tetragonal B1 C1 La4 Ni2 Zn2 in I4/mmm, tetragonal by r2SCAN (remark: doubtful: the cell and its end members may not have kept one structure) -> energy of mixing ΔE_mix (reference states: La2NiZnC and La2NiZnB, both in space group P4/mmm) -10.53 meV atom⁻¹